Simulation summary

Compound  Space group  System  Theory  Result
Ag$_{3}$Cu$_{3}$SnSb  Pmm2, no. 25  -1% equibiaxial strain in (001)  DFT (PBE)  density of electronic states g(E) within roughly 0.2 eV on either side of the Fermi level 0.206 states/eV per atom
Ir$_{2}$NiCuAl$_{4}$  Cmmm, no. 65  -  DFT (PBE)  density of electronic states g(E) within roughly 0.2 eV on either side of the Fermi level 0.319 states/eV per atom
AgIn  P$\bar{6}$m2, no. 187  -  DFT (PBEsol)  formation energy per atom 0.01 eV atom⁻¹
La2FeAlO6  P4/mmm  -  DFT (PBEsol)  density of electronic states g(E) within roughly 0.2 eV on either side of the Fermi level 0.252 states/eV per atom; spin polarisation near the Fermi level -57.74 %; largest local spin magnetic moment μ$_{spin}$ 2.066 μB